According to r²SCAN, HfZr5Zn4 in P4/mmm has a real part of the dielectric function at 633 nm of 5.2 and a dielectric loss factor ε″ at 633 nm wavelength of 25.